Computed values

α-cristobalite SiO2(101) surface with 4.9 single silanol groups per nm², band of the O-H stretch of OH bonded to Si (the lower in wavenumber of 2 such; one mode per cell) at the reacting site after the step Y-O-H* + HfCl4 → Y-O-HfCl3* + HCl (earlier: YCp3 binds at O-H and loses Cp as CpH, then H2O replaces the grafted group's Cp with OH, releasing CpH (twice)), supercell cross-section 1.6 nm² by rev-vdW-DF2 (remark: one OH had gained or lost an atom beforehand, which the equation doesn't show; the product may have lower forms) -> mean length of the bonds involved in the stretch 0.976 Å